First-principles data

Formula  Space group  Case  Theory  Remark  Result
chalcostibite copper antimony disulfide  Pnma, No. 62  titanium on the copper site, 1 in 8  PBEsol  doubtful  net spin moment of the cell 0.407 μB; largest spin moment on one atom 0.219 μB
B20 CoSi  P213  Ag substituting for Si, 1 in 16  r2SCAN  doubtful: the moment doesn't fit the electron count, so bands are partly filled on this k-mesh  net spin moment of the cell 4.555 μB; largest spin moment on one atom 0.614 μB
Cd₅HgSSe₅  R3, No. 146  antimony on the selenium site (site 2 of 3), 1 in 20  PBEsol  doubtful  net spin moment of the cell 0.239 μB; largest spin moment on one atom 0.052 μB
Sr3Ti2SnO9  P-3m1  neutral O vacancy (next to 2 Ti), 30-atom cell  PBEsol  doubtful: the moment doesn't fit the electron count, so bands are partly filled on this k-mesh  net spin moment of the cell 0.795 μB; largest spin moment on one atom 0.177 μB
Y₃CuO₆  P-1, No. 2  erbium on the yttrium site (6-fold site), 1 in 9  PBEsol  -  net spin moment of the cell 3 μB; largest spin moment on one atom 2.876 μB
AgCuCdSiTe₄  I-4, No. 82  gallium on the cadmium site, 1 in 5  PBEsol  doubtful  net spin moment of the cell 0.199 μB; largest spin moment on one atom 0.029 μB
RbTlS  R3m, No. 160  barium on the rubidium site, 1 in 12  r2SCAN+D3(BJ)  -  net spin moment of the cell 1 μB; largest spin moment on one atom 0.073 μB
BaWN₃  P1, No. 1  carbon on the nitrogen site (site 5 of 6), 1 in 18  r2SCAN+rVV10  -  net spin moment of the cell 1 μB; largest spin moment on one atom 0.167 μB
AsOF  P21/c  Mg substituting for As, 1 in 8  LDA  -  net spin moment of the cell 1 μB; largest spin moment on one atom 0.428 μB
SrTa4O11  P6322  Pb substituting for Ta (site 2 of 2), 1 in 8  r2SCAN+rVV10  doubtful: the moment doesn't fit the electron count, so bands are partly filled on this k-mesh  net spin moment of the cell 0.875 μB; largest spin moment on one atom 0.082 μB
chalcopyrite magnesium silicon arsenide  I-42d, No. 122  iron on the silicon site, 1 in 8  LDA  -  net spin moment of the cell 4 μB; largest spin moment on one atom 3.218 μB
RuAl2  Fddd  Ca substituting for Ru, 1 in 8  WC  doubtful  net spin moment of the cell 0.000 μB